First-principles data

| compound | symmetry | method | average volume per atom [Å^3/atom] |
|---|---|---|---|
| Nb2PdSn | P21/m | r2SCAN meta-GGA | 18.2 |
| WPd7 | I4/mmm | r2SCAN meta-GGA | 14.9 |
| Sc2CoSn2 | I41/amd, No. 141 | r2SCAN meta-GGA | 20.2 |
| C12H20N2O2S | P21, No. 4 | r2SCAN+rVV10 | 9.1 |
| LaNi2Sb2 | C2/m, No. 12 | r2SCAN meta-GGA | 20.6 |
| BaNi2In | Pmma, No. 51 | r2SCAN meta-GGA | 22.0 |
| YAgW2O8 | P1, No. 1 | r2SCAN meta-GGA | 13.0 |
| BaScO2F | P4/mmm, No. 123 | r2SCAN meta-GGA | 14.4 |
| PtZn2 | Cmcm, No. 63 | r2SCAN meta-GGA | 14.1 |
| Y4PtAg3 | P4/mmm, No. 123 | r2SCAN meta-GGA | 23.1 |
| Ba2Au4ZnGe3 | P-4m2 | r2SCAN meta-GGA | 22.6 |
| C16H12FNO2S | P-1, No. 2 | r2SCAN+rVV10 | 9.7 |